Simulation summary

* baddeleyite-type HfO2, Ca(Hf)–Zr(Hf), defect charge of -2: r2SCAN (remark: such values missed their lab check) initial-state O 1s binding-energy shift from the perfect crystal (one atom 3.0 Å from the defect's centre, the 2nd highest in value of 3 sorts there) -0.42 eV, initial-state O 1s binding-energy shift from the perfect crystal (one atom 3.0 Å from the defect's centre, the highest in value of 3 sorts there) -0.36 eV, initial-state O 1s binding-energy shift from the perfect crystal (one atom 3.4 Å from the defect's centre) -0.84 eV, initial-state O 1s binding-energy shift from the perfect crystal (one atom 3.8 Å from the defect's centre, the lower in value of 2 sorts there) -0.79 eV, initial-state O 1s binding-energy shift from the perfect crystal (one atom 3.8 Å from the defect's centre, the higher in value of 2 sorts there) -0.34 eV, initial-state O 1s binding-energy shift from the perfect crystal (one atom 4.1 Å from the defect's centre) -0.35 eV